Calculated properties

1. AlGa2O7P in Cm: HSE06 theoretical band gap 6.02 eV
2. Al3NO3 in R-3m: PBEsol (remark: without LO-TO splitting) top optical phonon 857 cm⁻¹